Simulation summary

CrNbO5 [P4/n] by r²SCAN+U+rVV10 => magnetic moment 0.1 μB per atom
Ga2SnVO4 [P-1] by r²SCAN+U+rVV10 => largest atomic moment 1.92 μB, magnetisation 0.00 T, size of the spin polarisation at Fermi level 0.00 %, lead of parallel spins over the best other order -82 meV per magnetic atom